compound & functional & remark & ΔE$_{seg}$ (reference: most stable solute site in bulk Ru, negative = segregation favored) [eV] \\
\hline
diffusion of Mn along the (11$\bar{2}$2)[1$\bar{1}$00] symmetric tilt GB in hcp Ru & r2SCAN & this method missed its lab check & -0.18 \\